compound; space group; system; method; remark; result
K2SeCl4I2; I4/mmm; -; r2SCAN meta-GGA; -; formation energy -1.1 eV/atom
SnSi2; Pmna; -; LAK; -; density of states within about 0.4 eV of the Fermi level 0.089 states/eV per atom
Co2Ni2PtAl5; P2/m; -; SG4; -; density of states within about 0.2 eV of the Fermi level 0.561 states/eV per atom
NaSnSb; P6_3mc; -; r²SCAN0; -; computed smallest direct gap 1.433 eV
AgHfBi2Te4; P2/m; at 2 GPa; rMS-RPBEl; -; density of states within about 0.2 eV of the Fermi level 0.842 states/eV per atom
CoPdAs; F-43m; -; RPA@r²SCAN; -; energy relative to the P4/nmm structure 215.9 meV/atom
PbGe2Cl6; C2/m; -3% strain along the [100] axis, no transverse cell relaxation; r²SCAN+rVV10; -; "mean distance to the nearest neighbour 2.394 Å; shortest distance from Ge to its first shell of neighbours 2.331 Å; longest distance from Ge to its first shell of neighbours 2.365 Å"
YPt2Sn; P63/mmc; +3% uniaxial strain along [1-100], other dimensions held; DFT-LDA; -; density of states within about 0.2 eV of the Fermi level 0.460 states/eV per atom
rock-salt SnTe; Fm-3m; -; MS-B86bl; -; energy relative to the I4/mmm structure -66.39 meV/atom
TiRu6Si5; Cmmm; -1% uniaxial strain along [010]; HSE06 hybrid DFT; -; volume 12 Å³/atom
ZrSeTe; I2_12_12_1; uniaxial strain ε = +1% along [010]; PET-OMat-S (machine-learned potential); -; volume 38 Å³/atom
Mg3PN3; P6_3/mmc; with the lattice vectors of Mg3BN3; HSE06 hybrid DFT; -; computed band gap 0.0 eV
TiVFeCo; F-43m; -; TASK; doubtful; "density of states within about 0.2 eV of the Fermi level 0.819 states/eV per atom; mean Fermi velocity 3.295 10⁵ m/s; spin polarisation near the Fermi level -21.99 %; largest spin moment on one atom 2.504 μB"
Mg2HgS2Te; I-4m2; -; DFT (PBEsol); -; mean electron effective mass 0.16 m_e
La4CoAg2; C2/m; at p = 6 GPa; DFT (PBEsol); -; density of states within about 0.2 eV of the Fermi level 0.933 states/eV per atom
AsTeCl; -; sheet; HSE06 hybrid DFT; -; computed smallest direct gap 2.705 eV